| compound | symmetry | system | theory | result |
|---|---|---|---|---|
| ordered Mg₀.₇₅Cd₀.₂₅Te(110) surface | I4̄2m | against: water | HSE06, as a correction to r2SCAN+rVV10 | IP_HSE06 6.23 eV; electron affinity χ calculated with HSE06 3.23 eV |
| Co₂O₃ | C2/c | - | r2SCAN+U+rVV10 | calculated min. direct gap 1.84 eV |
| chalcopyrite ZnSiP2 | I-42d | - | r²SCAN | cell volume per atom 19 A^3/atom |
| Hf₃C₂As₂ | P3̄m1 | - | r²SCAN | ρ_calc 10.71 g/cc; ΔE vs. competing phases 183 meV atom⁻¹; E_coh 6.52 eV/atom; electronic DOS g(EF) 0.43 per eV per atom |
| NiAuGa(001) surface | P4mm | without spin polarization | r2SCAN+rVV10 | surface energy γ 1.2 J/m^2 |
| BeZn5P4 | Pmmn | (011) surface | the study of adsorption in HSE06+D4 (starting from r2SCAN's structures) | CO adsorption energy (HSE06+D4) -0.62 eV |
| ScInAl₂O₆(121) surface | P2₁/m | - | r²SCAN | surface energy γ 1.6 J/m^2 |
| Ba2TiGeO6 | Pm-3m | - | r2SCAN+rVV10 | cell volume per atom 12 A^3/atom |
| NaTh₂P₃ | Immm | - | HSEsol | cell volume per atom 25 A^3/atom |
| Ag₂Cu₂TeO₆ | C2/m | - | HSE06 | calculated min. direct gap 2.44 eV |
| Ca₃TeSeS(011̄3) surface | P3m1 | - | r2SCAN+rVV10 | surface energy γ 0.7 J/m^2 |
| ordered In₂Se₂.₅S₀.₅ | Imma | - | r2SCAN+rVV10 | net magnetization 0.0 μ_B/atom |
| Rb₂PdGeO₄ | P4₂/m | - | HSE06 | calculated min. direct gap 3.21 eV; calculated band-gap energy (incl. SOC) 3.18 eV |
| SrLaAlVO₆ | I4̄m2 | - | r2SCAN+U | energy gain of the FM state over the most stable alternative spin configuration -9 meV per magnetic atom |
| CuCdZnTe₃ | C2/m | - | r2SCAN+rVV10 | ρ_calc 5.88 g/cc; ΔE vs. competing phases 115 meV atom⁻¹; E_coh 2.70 eV/atom |
| Be₇AlAsTe₇ | Pmm2 | - | r2SCAN+rVV10 | cell volume per atom 22 A^3/atom |